DFT results

Formula & Symmetry & Method & Result \\
\hline
monoclinic F5 Sc1 Sn1 & C2/c & r²SCAN & computed least direct gap with spin-orbit coupling 4.03 eV \\
monoclinic Ba3 Si4 Zn2 & C2/m & r²SCAN & interband ε2 (0.5 eV) 13; interband ε2 (0.75 eV) 17; interband ε2 (1 eV) 14; interband ε2 (1.25 eV) 11; interband ε2 (1.5 eV) 11; interband ε2 (2 eV) 12 \\
Sr6P2NBr3 & C2/m & r2SCAN+rVV10 & volume 28.9 Å³ per atom \\
monoclinic Cl4 Mn1 Na1 Rb1 & P2$_{1}$/m & r2SCAN+U+rVV10 shifted to the HSE06 gap & refractive index at 589 nm (along b) 1.64; refractive index at 589 nm (at 22° from c) 1.65; refractive index at 589 nm (at 40° from a) 1.66 \\
BiGaRuO6 & P42nm & r²SCAN & electrons per atom (filled shells, Bi 6s) 1.2; band centre from the valence band top (filled shells, Bi 6s) -9.38 eV; electrons per atom (filled shells, Bi 6p) 1.1; band centre from the valence band top (filled shells, Bi 6p) -5.18 eV; electrons per atom (filled shells, Ga 4s) 0.5; band centre from the valence band top (filled shells, Ga 4s) -6.90 eV \\
orthorhombic Ni1 Pa2 Si3 & Pmm2 & r²SCAN & field gradient Vzz (Ni) -1.49 ×10²¹ V/m²; field gradient's asymmetry (Ni) 0.16; quadrupole coupling size (Ni) 5.82 MHz; highest NQR line (Ni) 2.92 MHz \\
monoclinic N1 Ni2 Sn2 Sr2 & C2/m & r²SCAN & colour CIELAB (L*) 75; colour CIELAB (a*) -1; colour CIELAB (b*) 5; colour CIELAB (C*) 5 \\
tetragonal Ce1 Ni9 Si2 & I4$_{1}$/amd & r²SCAN & mean Bader charge (Ce) 1.60 e; mean Bader charge (Ni) -0.27 e; mean Bader charge (Si) 0.43 e \\